Computed values

| Formula | Case | Functional | Remark | Initial-state O 1s core-level binding energy shift relative to the O average in the defect-free film [eV] | O 1s BE shift (initial state only, same atom, defective minus pristine) [eV] |
|---|---|---|---|---|---|
| amorphous InGaZnO4 of low density (5.53 g/cm³) | O atom (bonded to 2 In and 1 Zn; 3.00 Å from the defect) at an O vacancy holding two H (charge 0; as two H on metals; the missing O was bonded to 2 In and 1 Zn; nearest metals In at 2.0 Å, Zn at 2.1 Å, In at 2.1 Å, Zn at 3.6 Å and Zn at 3.6 Å) | r2SCAN meta-GGA | not checked against measurements; a learned potential made the glass; with the core hole its sign may differ | -0.27 | 0.14 |